r²SCAN gives an O atom (neighbours In at 2.06 Å (which has 5 O), In at 2.18 Å (6 O), In at 2.19 Å (5 O), In at 2.25 Å (5 O); 2.39 Å from the defect) at an O vacancy holding two H (charge 0; as two H on metals; the missing O was bonded to 4 In; nearest metals In at 1.9 Å, In at 2.1 Å, In at 2.4 Å, In at 2.6 Å and In at 3.4 Å) in non-crystalline In-Zn oxide of metal composition In:Zn = 2:1 (remark: not checked against measurements; a learned potential made the glass; with the core hole its sign may differ) an O 1s XPS binding energy shift (initial-state approximation) referenced to the mean of all O sites in the defect-free film of 0.39 eV and an initial-state O 1s core-level binding energy shift relative to the same atom in the defect-free structure of 0.41 eV. r²SCAN gives an O atom (bonded to 2 In and 1 Ga; 3.42 Å from the defect) at interstitial H (charge -1; as H on metal; nearest metals Ga at 1.9 Å, In at 1.9 Å, Ga at 3.0 Å, Ga at 3.2 Å and Ga at 3.3 Å) in a-In–Ga–Zn–O with cation ratio In:Ga:Zn = 2:3:1 (remark: not checked against measurements; a learned potential made the glass; usually not the lowest form at this charge; without the cell's charged background, about 0.2 eV higher per unit of positive charge; with the core hole its sign may differ) an O 1s XPS binding energy shift (initial-state approximation) referenced to the mean of all O sites in the defect-free film of -0.17 eV and an initial-state O 1s core-level binding energy shift relative to the same atom in the defect-free structure of -0.03 eV. r²SCAN gives an O atom (bonded to 2 In and 2 Zn; 2.68 Å from the defect) at interstitial H (charge -1; as a hydroxyl; nearest metals In at 2.5 Å, In at 2.5 Å, Zn at 2.5 Å, In at 2.6 Å and In at 2.7 Å) in a-In–Ga–Zn–O with cation ratio In:Ga:Zn = 5:1:3 (remark: not checked against measurements; a learned potential made the glass; it may ionize in a larger cell; metals trap two of the electrons, and in HSE06 such forms are almost never as stable as charge +1; includes a lasting rearrangement of the glass; without the cell's charged background, about 0.2 eV higher per unit of positive charge; with the core hole its sign may differ) an O 1s XPS binding energy shift (initial-state approximation) referenced to the mean of all O sites in the defect-free film of 0.00 eV and an initial-state O 1s core-level binding energy shift relative to the same atom in the defect-free structure of -0.42 eV. r²SCAN predicts that an O atom (bonded to 2 In and 1 Ga; 2.99 Å from the defect) at an O vacancy holding one H (charge +1; as H on metal; the missing O was bonded to 2 In and 1 Ga; nearest metals In at 1.9 Å, Ga at 2.0 Å, In at 2.5 Å, In at 3.4 Å and In at 3.4 Å) in non-crystalline In-Ga oxide of metal composition In:Ga = 2:1 (remark: not checked against measurements; a learned potential made the glass; without the cell's charged background, about 0.2 eV higher per unit of positive charge; with the core hole its sign may differ) has an O 1s XPS binding energy shift (initial-state approximation) referenced to the mean of all O sites in the defect-free film of 0.49 eV and an initial-state O 1s core-level binding energy shift relative to the same atom in the defect-free structure of 0.05 eV. r²SCAN gives an O atom (bonded to 1 In, 2 Ga and 1 Zn; 3.99 Å from the defect) at interstitial H (charge +1; as a hydroxyl; nearest metals In at 2.4 Å, In at 2.4 Å, Ga at 2.4 Å, Zn at 2.6 Å and Zn at 3.2 Å) in a-In–Ga–Zn–O with cation ratio In:Ga:Zn = 3:1:2 (remark: not checked against measurements; a learned potential made the glass; without the cell's charged background, about 0.2 eV higher per unit of positive charge; with the core hole its sign may differ) an O 1s XPS binding energy shift (initial-state approximation) referenced to the mean of all O sites in the defect-free film of 0.17 eV and an initial-state O 1s core-level binding energy shift relative to the same atom in the defect-free structure of 0.14 eV. r²SCAN predicts that an O atom (bonded to 4 In; 2.58 Å from the defect) at an O vacancy holding one H (charge +1; as H on metal; the missing O was bonded to 4 In; nearest metals In at 1.9 Å, In at 2.3 Å, In at 2.6 Å, In at 2.8 Å and In at 3.3 Å) in non-crystalline In-Ga oxide of metal composition In:Ga = 3:1 (remark: not checked against measurements; a learned potential made the glass; without the cell's charged background, about 0.2 eV higher per unit of positive charge; with the core hole its sign may differ) has an O 1s XPS binding energy shift (initial-state approximation) referenced to the mean of all O sites in the defect-free film of 0.45 eV and an initial-state O 1s core-level binding energy shift relative to the same atom in the defect-free structure of 0.09 eV. r²SCAN gives an O atom (bonded to 1 In and 3 Zn; 2.87 Å from the defect) at an O vacancy holding two H (charge 0; as two H on metals; the missing O was bonded to 4 In; nearest metals In at 2.2 Å, In at 2.3 Å, In at 2.4 Å, In at 2.8 Å and Zn at 3.0 Å) in a-In–Ga–Zn–O with cation ratio In:Ga:Zn = 2:1:3 (remark: not checked against measurements; a learned potential made the glass; with the core hole its sign may differ) an O 1s XPS binding energy shift (initial-state approximation) referenced to the mean of all O sites in the defect-free film of -0.74 eV and an initial-state O 1s core-level binding energy shift relative to the same atom in the defect-free structure of -0.21 eV. r²SCAN gives an O atom (bonded to 1 Ga and 3 Zn; 3.30 Å from the defect) at an O vacancy (charge +2; the missing O was bonded to 2 Ga and 1 Zn; nearest metals Ga at 1.9 Å, Zn at 2.0 Å, Ga at 2.7 Å, Ga at 3.3 Å and Zn at 3.4 Å) in non-crystalline Ga-Zn oxide of metal composition Ga:Zn = 1:1 (remark: not checked against measurements; a learned potential made the glass; without the cell's charged background, about 0.2 eV higher per unit of positive charge; with the core hole its sign may differ) an O 1s XPS binding energy shift (initial-state approximation) referenced to the mean of all O sites in the defect-free film of 0.19 eV and an initial-state O 1s core-level binding energy shift relative to the same atom in the defect-free structure of 0.08 eV. r²SCAN predicts that an O atom (bonded to 2 In and 2 Zn; 3.48 Å from the defect) at interstitial H (charge +1; as a hydroxyl; nearest metals Zn at 2.6 Å, In at 2.6 Å, In at 2.7 Å, Zn at 2.9 Å and Ga at 3.2 Å) in a-InGaZnO4 (cooling rate 270 K/ps) (remark: not checked against measurements; a learned potential made the glass; includes a lasting rearrangement of the glass; without the cell's charged background, about 0.2 eV higher per unit of positive charge; with the core hole its sign may differ) has an O 1s XPS binding energy shift (initial-state approximation) referenced to the mean of all O sites in the defect-free film of 0.28 eV and an initial-state O 1s core-level binding energy shift relative to the same atom in the defect-free structure of 0.20 eV. r²SCAN predicts that an O atom (bonded to 3 Ga; 2.90 Å from the defect) at interstitial H (charge -1; as a hydroxyl; nearest metals Ga at 2.5 Å, Ga at 2.6 Å, Ga at 3.1 Å, Ga at 3.1 Å and Ga at 3.2 Å) in Ga2O3 in the amorphous phase (remark: not checked against measurements; a learned potential made the glass; metals trap two of the electrons; includes a lasting rearrangement of the glass; without the cell's charged background, about 0.2 eV higher per unit of positive charge; with the core hole its sign may differ) has an O 1s XPS binding energy shift (initial-state approximation) referenced to the mean of all O sites in the defect-free film of -0.04 eV and an initial-state O 1s core-level binding energy shift relative to the same atom in the defect-free structure of 0.08 eV. r²SCAN gives an O atom (bonded to 2 Ga and 2 Zn; 2.67 Å from the defect) at interstitial H (charge -1; as H on metal; nearest metals Ga at 1.6 Å, Zn at 1.9 Å, Ga at 3.0 Å, Ga at 3.3 Å and Ga at 3.6 Å) in non-crystalline Ga-Zn oxide of metal composition Ga:Zn = 2:1 (remark: not checked against measurements; a learned potential made the glass; usually not the lowest form at this charge; includes a lasting rearrangement of the glass; without the cell's charged background, about 0.2 eV higher per unit of positive charge; with the core hole its sign may differ) an O 1s XPS binding energy shift (initial-state approximation) referenced to the mean of all O sites in the defect-free film of -0.57 eV and an initial-state O 1s core-level binding energy shift relative to the same atom in the defect-free structure of -0.14 eV. r²SCAN gives an O atom (bonded to 1 In and 2 Ga; 3.74 Å from the defect) at an O vacancy holding one H (charge +1; as H on metal; the missing O was bonded to 1 In and 2 Ga; nearest metals Ga at 1.9 Å, In at 2.3 Å, Ga at 2.8 Å, In at 3.5 Å and In at 3.6 Å) in amorphous In-Ga oxide (In:Ga = 1:1) (remark: not checked against measurements; a learned potential made the glass; without the cell's charged background, about 0.2 eV higher per unit of positive charge; with the core hole its sign may differ) an O 1s XPS binding energy shift (initial-state approximation) referenced to the mean of all O sites in the defect-free film of -0.01 eV and an initial-state O 1s core-level binding energy shift relative to the same atom in the defect-free structure of -0.06 eV. r²SCAN predicts that an O atom (bonded to 3 In and 1 Zn; 3.23 Å from the defect) at an O vacancy holding one H (charge -1; as H on metal; the missing O was bonded to 3 In; nearest metals In at 2.0 Å, In at 2.1 Å, In at 2.3 Å, In at 3.1 Å and In at 3.3 Å) in a-In–Ga–Zn–O with cation ratio In:Ga:Zn = 4:1:1 (remark: not checked against measurements; a learned potential made the glass; metals trap two of the electrons, and in HSE06 such forms are almost never as stable as charge +1; includes a lasting rearrangement of the glass; without the cell's charged background, about 0.2 eV higher per unit of positive charge; with the core hole its sign may differ) has an O 1s XPS binding energy shift (initial-state approximation) referenced to the mean of all O sites in the defect-free film of 0.29 eV and an initial-state O 1s core-level binding energy shift relative to the same atom in the defect-free structure of 0.00 eV. r²SCAN predicts that an O atom (bonded to 3 Ga; to 2 Ga and 1 Zn without the defect; 2.64 Å from the defect) at an O vacancy holding one H (charge -1; as H on metal; the missing O was bonded to 3 Ga and 1 Zn; nearest metals Ga at 1.6 Å, Ga at 1.7 Å, Ga at 2.3 Å, Zn at 2.6 Å and Ga at 3.4 Å) in non-crystalline Ga-Zn oxide of metal composition Ga:Zn = 5:1 (remark: not checked against measurements; a learned potential made the glass; metals trap two of the electrons; without the cell's charged background, about 0.2 eV higher per unit of positive charge; with the core hole its sign may differ) has an O 1s XPS binding energy shift (initial-state approximation) referenced to the mean of all O sites in the defect-free film of -0.52 eV and an initial-state O 1s core-level binding energy shift relative to the same atom in the defect-free structure of -0.38 eV. r²SCAN predicts that an O atom (bonded to 3 Ga; 3.70 Å from the defect) at interstitial H (charge +1; as a hydroxyl; nearest metals Ga at 2.5 Å, Ga at 2.7 Å, Ga at 2.7 Å, In at 2.7 Å and Ga at 3.3 Å) in non-crystalline In-Ga oxide of metal composition In:Ga = 1:2 (remark: not checked against measurements; a learned potential made the glass; without the cell's charged background, about 0.2 eV higher per unit of positive charge; with the core hole its sign may differ) has an O 1s XPS binding energy shift (initial-state approximation) referenced to the mean of all O sites in the defect-free film of 0.00 eV and an initial-state O 1s core-level binding energy shift relative to the same atom in the defect-free structure of 0.28 eV. r²SCAN predicts that an O atom (bonded to 1 In and 3 Zn; 3.16 Å from the defect) at interstitial H (charge -1; as a hydroxyl; nearest metals Zn at 2.6 Å, In at 2.7 Å, Ga at 2.8 Å, Zn at 2.8 Å and In at 2.8 Å) in a-In–Ga–Zn–O with cation ratio In:Ga:Zn = 5:1:6 (remark: not checked against measurements; a learned potential made the glass; it may ionize in a larger cell; metals trap two of the electrons, and in HSE06 such forms are almost never as stable as charge +1; without the cell's charged background, about 0.2 eV higher per unit of positive charge; with the core hole its sign may differ) has an O 1s XPS binding energy shift (initial-state approximation) referenced to the mean of all O sites in the defect-free film of 0.28 eV and an initial-state O 1s core-level binding energy shift relative to the same atom in the defect-free structure of 0.08 eV. r²SCAN predicts that an O atom (bonded to 1 In, 1 Ga and 2 Zn; 2.86 Å from the defect) at an O vacancy (charge +2; the missing O was bonded to 1 In and 2 Ga; nearest metals In at 2.2 Å, Ga at 2.4 Å, Ga at 2.8 Å, Ga at 2.9 Å and Zn at 3.0 Å) in a-In–Ga–Zn–O with cation ratio In:Ga:Zn = 1:3:2 (remark: not checked against measurements; a learned potential made the glass; without the cell's charged background, about 0.2 eV higher per unit of positive charge; with the core hole its sign may differ) has an O 1s XPS binding energy shift (initial-state approximation) referenced to the mean of all O sites in the defect-free film of 0.52 eV and an initial-state O 1s core-level binding energy shift relative to the same atom in the defect-free structure of 0.18 eV. r²SCAN predicts that an O atom (bonded to 4 Zn; 3.17 Å from the defect) at interstitial H (charge +1; as a hydroxyl; nearest metals Zn at 2.4 Å, Zn at 2.4 Å, Zn at 2.5 Å, Zn at 2.8 Å and Zn at 2.8 Å) in non-crystalline In-Zn oxide of metal composition In:Zn = 1:5 (remark: not checked against measurements; a learned potential made the glass; without the cell's charged background, about 0.2 eV higher per unit of positive charge; with the core hole its sign may differ) has an O 1s XPS binding energy shift (initial-state approximation) referenced to the mean of all O sites in the defect-free film of 0.24 eV and an initial-state O 1s core-level binding energy shift relative to the same atom in the defect-free structure of 0.02 eV. r²SCAN predicts that an O atom (bonded to 1 In, 1 Ga and 1 Zn; 3.41 Å from the defect) at an O vacancy (charge 0; the missing O was bonded to 2 Ga and 1 Zn; nearest metals Ga at 1.6 Å, Zn at 1.7 Å, Ga at 2.2 Å, Ga at 2.6 Å and In at 3.3 Å) in amorphous In-Ga-Zn oxide (In:Ga:Zn = 1:4:1) (remark: not checked against measurements; a learned potential made the glass; with the core hole its sign may differ) has an O 1s XPS binding energy shift (initial-state approximation) referenced to the mean of all O sites in the defect-free film of -0.47 eV and an initial-state O 1s core-level binding energy shift relative to the same atom in the defect-free structure of -0.06 eV. r²SCAN gives an O atom (neighbours In at 2.13 Å (which has 5 O), In at 2.16 Å (5 O), In at 2.28 Å (6 O), In at 2.38 Å (5 O); 2.61 Å from the defect) at interstitial H (charge -1; as H on metal; nearest metals In at 1.9 Å, In at 1.9 Å, In at 2.3 Å, In at 3.0 Å and Zn at 3.6 Å) in non-crystalline In-Zn oxide of metal composition In:Zn = 5:1 (remark: not checked against measurements; a learned potential made the glass; usually not the lowest form at this charge; without the cell's charged background, about 0.2 eV higher per unit of positive charge; with the core hole its sign may differ) an O 1s XPS binding energy shift (initial-state approximation) referenced to the mean of all O sites in the defect-free film of -0.27 eV and an initial-state O 1s core-level binding energy shift relative to the same atom in the defect-free structure of -0.30 eV. r²SCAN gives an O atom (bonded to 1 Ga and 3 Zn; to 1 Ga and 2 Zn without the defect; 2.79 Å from the defect) at interstitial H (charge -1; as a hydroxyl; nearest metals Zn at 2.2 Å, Zn at 2.4 Å, Zn at 2.5 Å, Zn at 2.6 Å and Zn at 2.7 Å) in non-crystalline Ga-Zn oxide of metal composition Ga:Zn = 1:2 (remark: not checked against measurements; a learned potential made the glass; metals trap two of the electrons, and in HSE06 such forms are almost never as stable as charge +1; includes a lasting rearrangement of the glass; without the cell's charged background, about 0.2 eV higher per unit of positive charge; with the core hole its sign may differ) an O 1s XPS binding energy shift (initial-state approximation) referenced to the mean of all O sites in the defect-free film of 0.12 eV and an initial-state O 1s core-level binding energy shift relative to the same atom in the defect-free structure of -0.08 eV. r²SCAN predicts that an O atom (bonded to 1 In and 3 Zn; 2.92 Å from the defect) at an O vacancy (charge +2; the missing O was bonded to 1 In and 3 Zn; nearest metals Zn at 2.1 Å, Zn at 2.1 Å, In at 2.5 Å, Zn at 2.8 Å and In at 3.3 Å) in non-crystalline In-Zn oxide of metal composition In:Zn = 1:3 (remark: not checked against measurements; a learned potential made the glass; without the cell's charged background, about 0.2 eV higher per unit of positive charge; with the core hole its sign may differ) has an O 1s XPS binding energy shift (initial-state approximation) referenced to the mean of all O sites in the defect-free film of 0.09 eV and an initial-state O 1s core-level binding energy shift relative to the same atom in the defect-free structure of -0.14 eV. r²SCAN gives an O atom (bonded to 1 In and 2 Ga; 3.76 Å from the defect) at an O vacancy (charge +2; the missing O was bonded to 3 Ga; nearest metals Ga at 2.1 Å, Ga at 2.3 Å, Ga at 2.7 Å, Ga at 2.7 Å and Ga at 3.8 Å) in non-crystalline In-Ga oxide of metal composition In:Ga = 1:5 (remark: not checked against measurements; a learned potential made the glass; without the cell's charged background, about 0.2 eV higher per unit of positive charge; with the core hole its sign may differ) an O 1s XPS binding energy shift (initial-state approximation) referenced to the mean of all O sites in the defect-free film of -0.25 eV and an initial-state O 1s core-level binding energy shift relative to the same atom in the defect-free structure of -0.45 eV. r²SCAN predicts that an O atom (bonded to 1 Ga and 3 Zn; 3.83 Å from the defect) at interstitial H (charge +1; as a hydroxyl; nearest metals Zn at 2.4 Å, Zn at 2.5 Å, Zn at 2.6 Å, Zn at 2.6 Å and Ga at 2.8 Å) in amorphous Ga-Zn oxide (Ga:Zn = 1:5) (remark: not checked against measurements; a learned potential made the glass; without the cell's charged background, about 0.2 eV higher per unit of positive charge; with the core hole its sign may differ) has an O 1s XPS binding energy shift (initial-state approximation) referenced to the mean of all O sites in the defect-free film of 0.44 eV and an initial-state O 1s core-level binding energy shift relative to the same atom in the defect-free structure of 0.10 eV. r²SCAN gives an O atom (bonded to 4 In; 3.88 Å from the defect) at an O vacancy (charge +2; the missing O was bonded to 2 In and 1 Ga; nearest metals Ga at 2.1 Å, In at 2.4 Å, In at 2.4 Å, Zn at 2.9 Å and In at 3.5 Å) in amorphous In-Ga-Zn oxide (In:Ga:Zn = 10:1:1) (remark: not checked against measurements; a learned potential made the glass; without the cell's charged background, about 0.2 eV higher per unit of positive charge; with the core hole its sign may differ) an O 1s XPS binding energy shift (initial-state approximation) referenced to the mean of all O sites in the defect-free film of 0.30 eV and an initial-state O 1s core-level binding energy shift relative to the same atom in the defect-free structure of 0.09 eV. r²SCAN gives an O atom (bonded to 1 Ga and 2 Zn; 2.97 Å from the defect) at an O vacancy (charge +2; the missing O was bonded to 1 Ga and 2 Zn; nearest metals Zn at 2.4 Å, Zn at 2.5 Å, Ga at 3.0 Å, Zn at 3.1 Å and Ga at 3.3 Å) in a-In–Ga–Zn–O with cation ratio In:Ga:Zn = 1:1:2 (remark: not checked against measurements; a learned potential made the glass; without the cell's charged background, about 0.2 eV higher per unit of positive charge; with the core hole its sign may differ) an O 1s XPS binding energy shift (initial-state approximation) referenced to the mean of all O sites in the defect-free film of 0.23 eV and an initial-state O 1s core-level binding energy shift relative to the same atom in the defect-free structure of 0.44 eV. r²SCAN gives an O atom (bonded to 2 Ga and 1 Zn; 2.82 Å from the defect) at interstitial H (charge +1; as a hydroxyl; nearest metals Ga at 2.5 Å, In at 2.6 Å, In at 2.8 Å, In at 3.1 Å and In at 3.3 Å) in a-In–Ga–Zn–O with cation ratio In:Ga:Zn = 3:2:1 (remark: not checked against measurements; a learned potential made the glass; without the cell's charged background, about 0.2 eV higher per unit of positive charge; with the core hole its sign may differ) an O 1s XPS binding energy shift (initial-state approximation) referenced to the mean of all O sites in the defect-free film of 0.11 eV and an initial-state O 1s core-level binding energy shift relative to the same atom in the defect-free structure of 0.05 eV.